| compound | space group | case | theory | remark | result |
|---|---|---|---|---|---|
| amorphous In-Ga-Zn oxide (In:Ga:Zn = 5:1:6) | - | O atom (bonded to 2 In and 1 Ga; 3.87 Å from the defect) at interstitial H (charge -1; as H on metal; nearest metals Zn at 1.6 Å, In at 2.0 Å, Zn at 2.4 Å, Zn at 2.6 Å and Zn at 3.2 Å) | DFT (r2SCAN) | not checked against measurements; a learned potential made the glass; usually not the lowest form at this charge; includes a lasting rearrangement of the glass; without the cell's charged background, about 0.2 eV higher per unit of positive charge; with the core hole its sign may differ | initial-state contribution to the O 1s binding energy shift from the average over O atoms in the defect-free film -0.25 eV; initial-state ΔBE(O 1s) vs. the same atom without the defect -0.30 eV |
| gaseous ZrCpMe3 | - | name: (cyclopentadienyl)trimethylzirconium | G0W0@ωB97X-D3(BJ)//ωB97X-D3(BJ) | not checked against measurements | ionisation energy of occupied level 7, counted from the highest, degenerate levels grouped 13.5 eV; ionisation energy of occupied level 8, counted from the highest, degenerate levels grouped 14.1 eV; ionisation energy of occupied level 9, counted from the highest, degenerate levels grouped 17.8 eV; ionisation energy of occupied level 10, counted from the highest, degenerate levels grouped 18.3 eV; ionisation energy of occupied level 11, counted from the highest, degenerate levels grouped 21.0 eV; ionisation energy of occupied level 12, counted from the highest, degenerate levels grouped 22.8 eV |
| cubic AlSc | Pm-3m, cubic | gold diffusing by the vacancy mechanism, Sc sublattice, paired with V_Sc, rich limits at the elemental references or the onset of spontaneous vacancy formation, other compounds not considered | RPBE on r2SCAN geometries | the same calculation in r2SCAN missed its lab check; the whole cell distorts, so it may depend on the cell's size; an upper bound; diffusion in real samples may be far faster | activation energy for diffusion including vacancy formation in the scandium-rich limit 2.00 eV; activation energy for diffusion including vacancy formation in the aluminum-rich limit 1.14 eV |
| monoclinic BiSbTe3 | P2/m, monoclinic | hafnium at the antimony position, ordered alloy | hybrid DFT (HSE06) | - | nearest-neighbour Hf–Te distance, charge state +1 2.91 Å; off-center displacement of Hf (charge state +1) 0.17 Å |